* AlCaSiH (#156), n-type carriers: HSE06 with spin–orbit coupling thermopower S with 1e+18 carriers/cm³ at room temperature -539 μV K⁻¹, thermopower S with 1e+19 carriers/cm³ at room temperature -342 μV K⁻¹, thermopower S with 1e+20 carriers/cm³ at room temperature -152 μV K⁻¹, thermopower S with 1e+21 carriers/cm³ at room temperature -32 μV K⁻¹
* Al₄CdAs₄Se (#160), p-type carriers: r²SCAN with spin–orbit coupling thermopower S with 1e+18 carriers/cm³ at room temperature 439 μV K⁻¹, thermopower S with 1e+19 carriers/cm³ at room temperature 252 μV K⁻¹, thermopower S with 1e+20 carriers/cm³ at room temperature 116 μV K⁻¹, thermopower S with 1e+21 carriers/cm³ at room temperature 52 μV K⁻¹